Task: estimate the DFT-r2SCAN result for CaAu4Cd2 (I4/mmm).
Answer: average volume per atom 20.3 Å3/atom

Q: What does DFT-r2SCAN give for Ti5C3N2 (R-3m)?
A: The average volume per atom is 9.9 Å3/atom.

Task: estimate the DFT-r2SCAN result for FeN$_4$ (iron tetranitride) (Fd-3m, no. 227).
Answer: average volume per atom 34.5 Å3/atom

Q: What does r2SCAN+rVV10 give for PbSn(OH)$_4$ (C2, no. 5)?
A: The average volume per atom is 12.2 Å3/atom.

Q: What does DFT-r2SCAN give for PtThTe (P4/nmm, no. 129)?
A: The average volume per atom is 26.5 Å3/atom.

Task: estimate the r2SCAN, from the elastic constants result for Ti$_3$Ru$_2$CuSb$_3$ (Imm2, no. 44).
Answer: polycrystalline longitudinal sound velocity 5.39 km s⁻¹, polycrystalline transverse sound velocity 2.82 km s⁻¹ and θ$_D$ from the elastic constants C$_{ij}$ 353 K

Task: estimate the Boltzmann equation in PET-MAD, on a structure that the potential relaxed and DFT didn't result for KSbO3 (R-3) (temperature: 300).
Answer: MLIP-BTE ⟨κ$_{lat}$⟩ at 300 K 6.26 W m⁻¹ K⁻¹, largest eigenvalue of the κ$_l$ tensor at 300 K (MLIP + BTE) 7.90 W m⁻¹ K⁻¹, lowest directional lattice thermal conductivity at 300 K from the Boltzmann transport equation with a machine-learning interatomic potential 2.98 W m⁻¹ K⁻¹, κ$_L$,max/κ$_L$,min at 300 K (MLIP, BTE) 2.65, average lattice thermal conductivity without isotope scattering at 300 K from the Boltzmann transport equation with a machine-learned interatomic potential 6.30 W m⁻¹ K⁻¹ and phonon ⟨Γ/ω⟩ at 300 K (MLIP, BTE) 1.7 %

Task: estimate the DFT-r2SCAN result for Tl$_2$SiCl$_6$ (Fm-3m, no. 225) (temperature: 600, doping: 21).
Answer: n-type PF_max (best axis, 600 K, τ = 10 fs) 7.8 μW/(cm K²), hole conductivity effective mass at p = 10²¹ cm⁻³ and 600 K 1.32 m0, p-type Fermi surface complexity factor N$_v$*K* (10²¹ cm⁻³, 600 K) 2.4 and p-type PF_max (best axis, 600 K, τ = 10 fs) 33.6 μW/(cm K²)

Task: estimate the r2SCAN+rVV10 result for TiMoBC (Cmcm).
Answer: formation energy from the elements -0.79 eV per atom

Task: estimate the r2SCAN+rVV10 result for Cs$_2$O (dicesium oxide) (P-3m1, no. 164).
Answer: frequency of the lowest-lying optic mode at the zone centre 52 cm-1, highest phonon frequency at Γ with the non-analytical term correction 345 cm-1 and minimum eigenvalue of the static dielectric tensor 5.23

Q: What does r2SCAN+rVV10 give for InSeCl (indium selenochloride) (Pmn2$_1$, no. 31)?
A: The net spin moment is 0.00 μ_B/atom.

Q: What does r2SCAN, for its lowest face give for D019 Ti$_3$Ga?
A: The surface energy is 2.03 J/m^2 and the WF is 4.10 eV.

Q: What does r2SCAN+rVV10 give for ordered Ta$_{0.5}$Nb$_{0.5}$S$_2$ (P-6m2, no. 187) (remark: the magnetic order is undecided)?
A: The magnitude of the spin polarization at the Fermi level is 18 %.

Q: What does anisotropic Eliashberg theory in PBEsol give for Hf2Nb5Pt (P4/mmm)?
A: The T$_c$ obtained by solving the anisotropic Eliashberg equations is 6.6 K.

Task: estimate the r2SCAN+rVV10 result for SrMg$_5$SbAs$_3$ (P3m1, no. 156).
Answer: maximum eigenvalue of the hole effective-mass tensor 11.2 m0, splitting between the top two valence bands at the VBM 0.00 eV, smallest splitting between the lowest and next conduction bands near the conduction band minimum 0.26 eV, minimum VB1–VB2 splitting over states near the VBM 0.00 eV and limited density-of-states mass m$_{de}$ for electrons 1.41 m0

Task: estimate the HSE06 with spin-orbit coupling result for KP$_7$ (P2$_1$/m, no. 11).
Answer: calculated band-gap energy 2.15 eV